Computed values

platinum cadmium silicide PtCdSi in Pnma, orthorhombic / r2SCAN / shear modulus 40 GPa / Young's modulus E 110 GPa